Simulation summary

With PET-MAD-S 1.6 (machine-learned potential), we obtain for HfTaTi2N2 in Pm an energy of formation of -1.36 eV per atom.

Calculations on Sc₂RuFe in P4/mmm with HSE06 yield a calculated band gap of 0.00 eV.

With r2SCAN, we obtain for CdSiPBi in I2₁2₁2₁ (+1.2% uniaxial strain along [010]) a longest distance from Cd to its first shell of neighbours of 2.854 Å and a mean transverse strain of -0.443 %.

With PBE0, we obtain for cobalt(III) bromide in C2/m a calculated band gap of 3.14 eV.

With LDA, we obtain for Ba₂V₂Se₂OF₂ in I4/mmm (remark: not the ground state; doubtful: it relaxed to a cell whose proportions differ from the given one's by over 8%) a density of states within about 0.2 eV of the Fermi level of 0.587 states/eV per atom and a largest spin moment on one atom of 0.000 μB.

Calculations on Sc₂CuAgSe₄ in Cm with HSE06 yield a calculated band gap of 1.90 eV.

Calculations on barium digermanate in P1̄ with PBEsol yield a mean electronic relative permittivity of 4.289 and a long-wavelength refractive index (mean over directions) of 2.071.

Calculations on Ba₂LaFeO₆ in Fm3̄m with PBEsol+U (remark: not the ground state) yield a lowest optical phonon at the zone centre (negative if imaginary) of 21.54 cm⁻¹.